DFT results

Q: What does r2SCAN+rVV10 give for Cu₂BeGeTe₄(102) (I4̄2m)?
A: The surface energy γ is 0.6 J/m2.

Q: What does DFT-r2SCAN give for the (001) surface of Sm2Pd5Cu5 (Cmmm)?
A: The surface energy γ is 1.6 J/m2.

Q: What does r2SCAN+rVV10 give for Bi₄GeSe₇(101̄4) (P3̄m1)?
A: The surface energy γ is 0.4 J/m2.

Q: What does DFT-r2SCAN give for Ti₃PtC₂(101̄2) (P6₃/mmc)?
A: The surface energy γ is 2.2 J/m2.

Task: estimate the r2SCAN+D4 result for Li₂HfI₆(0001) (R3̄).
Answer: surface energy γ 0.1 J/m2

Q: What does DFT-r2SCAN give for LaAl₂(0001) (P6/mmm)?
A: The surface energy γ is 1.2 J/m2.

Q: What does DFT-r2SCAN give for the (001) surface of Pt2Al (Pmma)?
A: The surface energy γ is 2.1 J/m2.

Task: estimate the DFT-r2SCAN result for NaCuHf₂Se₅(041) (Cmcm).
Answer: surface energy γ 0.3 J/m2

Task: estimate the r2SCAN+rVV10 result for the (0001) surface of Rb3As (P63/mmc).
Answer: surface energy γ 0.2 J/m2

Task: estimate the DFT-r2SCAN result for La₆PtAg₅(112) (Cmmm).
Answer: surface energy γ 0.8 J/m2

Q: What does RPBE give for Pd₇Ag₂(101̄0) (P3̄1m)?
A: The surface energy γ is 1.1 J/m2.

Task: estimate the DFT-r2SCAN result for the (105) surface of Ag2CdIn2S5 (I-42d).
Answer: surface energy γ 0.5 J/m2